First-principles data

At the r2SCAN on HSE06 geometries level, Li on Zn's site next to a vacancy of O in wurtzite ZnO (P63mc) (charge 0, spin 1/2, about Cs symmetry, nucleus: Zn with 3 O at 1.93 to 1.94 Å, 3.27 Å from the atom with the most spin) (remark: this charge is never the stable one; the isotropic part lacks core polarization) shows a ⁶⁷Zn isotropic hyperfine interaction A_iso of 85.5 MHz and a ⁶⁷Zn anisotropic hyperfine constant b (A∥ = a + 2b) of 6.18 MHz.
At the PBEsol on r2SCAN geometries level, Os at the Rh position (OsRh) in AlRh (Pm-3m) (remark: not checked against measurements) shows a defect formation energy of dissolved Os, chemical potentials fixed by bulk Os and bulk Rh of 1.07 eV.
According to detailed balance with unit sticking on RPBE//rev-vdW-DF2, Al(N(CH3)2)3 adsorbed on Al/Cu-terminated η2-CuAl(001) (axes b < c < a) (remark: the same calculation in rev-vdW-DF2 missed its lab check on binding energies) has a log10 of the rate constant for desorption in s⁻¹ at 200 °C of 5.6, a log10 of the rate constant for desorption in s⁻¹ at 300 °C of 7.9 and a log10 of the rate constant for desorption in s⁻¹ at 400 °C of 9.5.
At the r2SCAN ΔSCF on r2SCAN+rVV10 geometries level, a C atom (in a molecule with no bond to the surface; bonded to 3 H and C) of intact adsorbed BuOH on β-Si3N4(0001) with 6.0 NH2 and 6.0 NH per nm² (coverage 0.67 per nm²) (remark: not checked against measurements) shows a core-level C 1s binding-energy shift (relative to C bonded to 3 H and C in gaseous BuOH) of -1.23 eV, an initial-state part of the C 1s shift (relative to C bonded to 3 H and C in gaseous BuOH) of -0.20 eV and a final-state (screening) part of the C 1s shift (relative to C bonded to 3 H and C in gaseous BuOH) of -1.03 eV.
At the RPBE//rev-vdW-DF2 level, Si2H6* → SiH3SiH2* + H* on Ru(0001) precovered with 11.8 F/nm² (1.02 nm² surface supercell) (remark: the barrier may be too high, as the path starts above the reactants' lowest state; any barrier to entering the layer is left out; an earlier saddle may be higher) shows a transition-state energy referenced to the vapor-phase reactant of 0.65 eV.
According to r2SCAN+rVV10, Pt(MeCp)Me3 adsorbed on bare monoclinic HfO2(001) (adsorbed without dissociation, 0.95/nm²) (remark: partly dissociated, with a bond stretched by over 18%; the surface is metastable, as it has a lower form; a bond of the surface opens) has a q_ads (Bader, net) of 0.08 e and an E_vac(after adsorption) − E_vac(before adsorption) of -0.62 eV.
According to HSE06 hybrid DFT, the Sr-F pair (SrZr–FO) in monoclinic ZrO2 (charge 0, spin 1/2, on the O site with 3 Zr at a mean 2.09 Å, about C1 symmetry, nucleus: Sr with 1 F at 2.30 Å and 6 O at 2.32 to 2.48 Å, part of the defect, 2.38 Å from the atom with the most spin) (remark: this charge is never the stable one; the isotropic part lacks core polarization) has an a_iso(⁸⁷Sr) of -17.1 MHz and an axial hyperfine constant b(⁸⁷Sr) (with A∥ = a + 2b) of -5.29 MHz.
At the RPBE ΔSCF on r2SCAN+rVV10 geometries level, an N atom (in C4H12N2Ti; bonded to 2 C and Ti, and to Ir of the surface) of the adsorbed product of the step Ti(NMe2)3* → Ti(NMe2)2* + NMe2* (earlier: Ti(NMe2)4 dissociates at its bond to NMe2) on clean Ir(111) (θ = 0.98 nm⁻²) (remark: not checked against measurements; the product may have lower forms) shows a N 1s BE shift vs. N bonded to 2 C and Ti in Ti(NMe2)4(g) (adsorbate-free surface WF added) of 1.11 eV.
According to r2SCAN meta-GGA, an O vacancy with 2 N in place of 2 O beside it near the interface of monoclinic HfO2(001) on amorphous SiO2 (0.7 Å inside the m-HfO2 layer, measured from interface 1) (remark: one site in one model; one charge is only metastable; involves a charge at which two N have bonded as N2 or its anion; the defect moves or rebonds away from this site; the same calculation in HSE06 missed its lab check) has an E(+6/+5) − E_v, m-HfO2 of -0.22 eV.
According to DD-RSH-CAM + a hydrogenic model with r2SCAN's band mass, C on As's site in luzonite Ga3AlAs4 (P-43m) (an ordered alloy) (remark: this method missed its lab check) has a trap level E_t − E_v (0/-1) of 0.04 eV and a trap depth E_c − E_t (0/-1) of 1.85 eV.
According to HSE06 on r2SCAN geometries, a Zn atom (bonded to 4 O; 3.87 Å from the defect) at an O vacancy holding one H (charge -1; as H on metal; the missing O was bonded to 2 Ga and 1 Zn; nearest metals Ga at 1.9 Å, Zn at 2.1 Å, Ga at 2.6 Å, Zn at 3.0 Å and Zn at 3.1 Å) in amorphous ternary oxide containing gallium and zinc in a mole ratio of 1 to 1 (remark: such values missed their lab check; a learned potential made the glass; metals trap two of the electrons) has a ⁶⁷Zn quadrupolar coupling constant C_Q of 32.9 MHz.
According to DFT (PBEsol), the fcc Cu Σ9 (221)/[1-10] symmetric tilt GB with Te substituted for Cu (uniaxial tensile strain along the GB normal at 0 K with fixed transverse dimensions, one tellurium atom per 0.39 nm² of GB, bicrystal of 80 sites, 5.1 Å wide at its narrowest, 12 Å between GBs) (remark: not checked against measurements; the boundary with Te gave way in part first, so it may depend much on the loading steps) has an ideal tensile strength change vs. pristine GB of -33.6 %.